DFT-PBEsol gives the band of the symmetric C-H stretch of CH3 bonded to N (2 modes per cell) at the reacting site after the step O-H* + SiMe3(NMe2) → O-SiMe2(NMe2)* + CH4 on a-SiO₂ with 4.1 surface OH sites per nm² (in-plane cell area of 1.5 nm²) (remark: one small patch, and a learned potential made the glass; the product may have lower forms) an average length of the bonds undergoing the stretching vibration of 1.106 Å.
DFT-PBEsol predicts that the band of the Ge-Si stretch of SiH bonded to two Cl and Ge (one mode per cell) at the reacting site after the step SiH2Cl2(g) → SiHCl2* + H* (at two bonded surface atoms (bare Ge and bare Ge)) on H-terminated Ge(110) (apart from the reaction site) (in-plane cell area of 1.4 nm²) (remark: the product may have lower forms) has an average length of the bonds undergoing the stretching vibration of 2.401 Å.
rev-vdW-DF2 predicts that the band of the Si-H stretch of SiH bonded to Ge and two Si (one mode per cell) at the reacting site before the step SiH2Cl* → SiH* + HCl(g) (at two bonded surface atoms (Ge-SiH2Cl and Ge-H)) on H-terminated Si(110) (apart from the reaction site) (in-plane cell area of 1.3 nm²) has an average length of the bonds undergoing the stretching vibration of 1.505 Å.
r²SCAN+rVV10 gives the band of the Si-N stretch of NH2 bonded to Hf and Si (mixed with the motion of the slab's own bonds; 4 modes per cell) at the reacting site after the step N-H* + Hf(OMe)4 → N-Hf(OMe)3* + MeOH on β-Si₃N₄(0001) covered with NH₂ (6.0 nm⁻²) and NH (6.0 nm⁻²) (in-plane cell area of 1.5 nm²) (remark: the product may have lower forms) an average length of the bonds undergoing the stretching vibration of 1.748 Å, a bond-projected interatomic force constant in Cartesian coordinates of 17.7 eV/Å² and a proportion of the band due to the named motion of 43 %.
HSE06-D3(BJ) predicts that the band of the antisymmetric N-H stretch of weakly hydrogen-bonded NH2 bonded to Al (3 modes per cell) at the reacting site after the step N-H* + HfCl4 → N-HfCl3* + HCl on AlN(10-10), with one NH2 on each top Al and one H on each top N (0.9 nm² cell) (remark: the product may have lower forms) has an average length of the bonds undergoing the stretching vibration of 1.011 Å.
rev-vdW-DF2 predicts that the band of the O-H stretch of hydrogen-bonded OH bonded to two Hf (the lower in wavenumber of 2 such; one mode per cell) at the reacting site after the step O-H* + WF6 → O-WF5* + HF on hydroxylated monoclinic HfO2(-111), with 2.3 terminal OH and 2.3 bridging OH per nm² (1.3 nm² cell) (remark: the product may have lower forms) has an average length of the bonds undergoing the stretching vibration of 0.999 Å.
DFT-PBEsol gives the band of the O-H stretch of OH bonded to two Al (the higher in wavenumber of 2 such; 3 modes per cell) at the reacting site before the step O-H* + MoF6 → O-MoF5* + HF on hydroxyl-covered (0001) face of alpha-Al₂O₃ with 15.3 bridged OH groups/nm² (in-plane cell area of 1.4 nm²) an average length of the bonds undergoing the stretching vibration of 0.968 Å.